Simulation summary

hydroxylated (001) surface of anatase TiO2 with 4.7 terminal OH groups per nm², surface Ti atom (bonded to 4 O, and to O of the adsorbate; 1.6 Å below the adsorbate-free surface's top heavy atom) beside the adsorbed product of the step OH* + HCOOH → O2CH* + H2O, coverage = 0.78/nm2 by HSE06 ΔSCF on r2SCAN+rVV10 geometries (remark: the real surface's full reconstruction is left out; its calibration, in a metal, may not carry over; the product may have lower forms; less sure for a transition metal in a compound) -> Ti 2p3/2 BE (vs. E_vac of the adsorbate-free surface, one-point calibration to experiment) 463.38 eV